Simulation summary

Crystal; Space group; Theory; Result; measured
tetragonal Pd₂Cu₂Sn; I4mm, no. 107; r2SCAN; "density 10.22 g/cm³; mean distance to the nearest neighbour 2.651 Å; lattice constant a 3.248 Å; lattice constant c 14.13 Å; mean distance from the Pd site to its first shell of neighbours 2.804 Å"; -
tetragonal HgZrPd; P4/nmm, no. 129; PBEsol; "density 11.61 g/cm³; mean distance to the nearest neighbour 2.831 Å; lattice constant a 3.412 Å; lattice constant c 9.782 Å; mean distance from the Zr site to its 14 nearest neighbours 3.106 Å"; -
rhombohedral Sc₂Ir₃Ga; R3̄m, no. 166; r2SCAN; "density 12.40 g/cm³; mean distance to the nearest neighbour 2.619 Å; lattice constant a 5.407 Å; lattice constant c 11.68 Å; mean distance from the Sc site to its 16 nearest neighbours 3.083 Å"; -
RhPtRuAl3; P4mm; PBEsol; "density 9.861 g/cm³; mean distance to the nearest neighbour 2.564 Å; lattice constant a 3.026 Å; lattice constant c 8.825 Å; mean distance from the Ru site to its 8 nearest neighbours 2.551 Å"; -
tetragonal SnPb₅SiC; I4̄, no. 82; r2SCAN; "density 7.948 g/cm³; mean distance to the nearest neighbour 2.547 Å; lattice constant a 6.370 Å; lattice constant c 12.30 Å; mean distance from Si to its 4 nearest neighbours 2.710 Å; mean distance from C to its 4 nearest neighbours 2.346 Å"; -
tetragonal YAu₂Si₂; I4/mmm, no. 139; r2SCAN; "density 9.741 g/cm³; mean distance to the nearest neighbour 2.576 Å; lattice constant a 4.248 Å; lattice constant c 10.18 Å; mean distance from the Y site to its 16 nearest neighbours 3.265 Å"; a = 4.23, c = 10.18 Å (ThCr2Si2 type, X-ray powder diffraction)
monoclinic CoIrSb₂Te₂; P2₁, no. 4; HSE06; "density 9.863 g/cm³; mean distance to the nearest neighbour 2.585 Å; lattice constant a 6.314 Å; lattice constant b 6.324 Å; lattice constant c 6.323 Å; β of the conventional cell 90.27 °"; -
tetragonal Zr₂FeZn; P4/mmm, no. 123; PBEsol; "density 7.559 g/cm³; mean distance to the nearest neighbour 2.760 Å; lattice constant a 3.205 Å; lattice constant c 6.493 Å; mean distance from the Zr site to its 13 nearest neighbours 2.937 Å"; -
BaTeF6; C2/m; PBEsol; "density 3.152 g/cm³; mean distance to the nearest neighbour 2.142 Å; lattice constant a 11.35 Å; lattice constant b 6.572 Å; lattice constant c 6.556 Å; β of the conventional cell 125.3 °"; -
rhombohedral SnPb₃SSe₃; R3m, no. 160; PBEsol; "density 7.703 g/cm³; mean distance to the nearest neighbour 2.988 Å; lattice constant a 4.252 Å; lattice constant c 41.68 Å; mean distance from the Pb site to its 6 nearest neighbours 3.017 Å"; -
tetragonal TiAu₃; P4/mmm, no. 123; r2SCAN; "density 15.41 g/cm³; mean distance to the nearest neighbour 2.835 Å; lattice constant a 2.957 Å; lattice constant c 7.867 Å; mean distance from the Ti site to its 12 nearest neighbours 2.851 Å"; -
BaTa2O6; P4/mmm; PBEsol; "density 7.808 g/cm³; mean distance to the nearest neighbour 2.064 Å; lattice constant a 3.964 Å; lattice constant c 8.056 Å; mean distance from the Ba site to its 12 nearest neighbours 2.785 Å"; BaTa2O6 (hexagonal, P6/mmm): density 7.65 g/cm³ (experimental density)